the reaction AlCl2* + NiCl2* → AlCl3* + NiCl* on Al-terminated NiAl(100) by rev-vdW-DF2 (remark: this method puts whole depositions too far uphill) => energy change of the surface reaction, each species adsorbed on its own -0.14 eV
elementary step CHC(O)O* + * → CC(O)O* + H* on Rh(100) by optB88-vdW//rev-vdW-DF2 (remark: not checked against measurements) => energy change of the surface reaction, each species adsorbed on its own 0.17 eV
Ti-doped polar orthorhombic ZrO2 (Pca2₁) with Ti on 12.5% of cation sites, (111) epitaxial film, biaxial strain of 0%, alloy modelled by one Zr28Ti4O64 SQS, spatially uniform switching where the spacer layers turn polar and the polar layers turn into spacers by r²SCAN (remark: not checked against measurements) => polarisation switching barrier 23.6 meV per formula unit, energy difference between the reversed and initial states at fixed dopant positions -2.9 meV per formula unit, Ps = ΔP/2 along the c axis 42.8 μC/cm2
Q³ α-cristobalite SiO2(101) surface (4.9 SiOH nm⁻²), band of the Hf-H stretch of HfH bonded to two Cl and two O (one mode per cell) at the reacting site after the step O-HfCl3* + H2 → O-HfHCl2* + HCl (earlier: HfCl4 binds at O-H and loses Cl as HCl), supercell cross-section 1.6 nm² by rev-vdW-DF2 (remark: such values missed their lab check in r2SCAN+rVV10; the product may have lower forms) => harmonic vibrational frequency 1634 cm^-1
w-AlN, defect pair of a Si-for-Al substitution and a S-for-N substitution, charge +1, spin 1/2, about Cs symmetry, nucleus: S with 3 Al at 2.23 to 2.27 Å and 1 Si at 2.30 Å, part of the defect, 2.3 Å from the atom with the most spin by DD-PBE0 on HSE06 geometries (remark: the isotropic part lacks core polarization) => ³³S hfcc a_iso 2.06 MHz, anisotropic ³³S hyperfine parameter b (A∥ = a + 2b) 0.39 MHz
Ge(110) surface with all other sites capped by H, loss peak (mostly the Ge-H stretch of GeH bonded to three Ge; the higher in wavenumber of 2 such) in the infrared difference spectrum (after less before, reacting groups only, field normal to the surface, 20 cm-1 line width) of the step BH3(g) → BH2* + H* (at two bonded surface atoms (bare Ge and bare Ge)), supercell cross-section 1.4 nm² by r²SCAN+rVV10 (remark: not checked against measurements; the product may have lower forms) => IR intensity loss per cell (equivalent single line of the same peak height) 12 km/mol
polar orthorhombic (Pca21) ZrO2 with Sc on 6.25% of the cation sites and W on 3.12% of the cation sites, stress-free, one quasi-random Zr29Sc2WO64 cell, uniform polarization reversal through the tetragonal structure by LDA (remark: the same calculation in r2SCAN+rVV10 missed its lab check; real films switch at far lower fields) => intrinsic Ec from the steepest slope of the path (forward) 10.5 MV/cm, Ec (intrinsic, max. path slope, backward) 10.8 MV/cm
In-Zn-O in the amorphous phase (In:Zn at. ratio 1:5), Zn atom (bonded to 4 O at 1.96 to 1.99 Å), quenched structure 5, no defects by LAK on r²SCAN geometries (remark: such values missed their lab check; a learned potential made the glass) => ⁶⁷Zn quadrupole coupling constant (C_Q) 26.0 MHz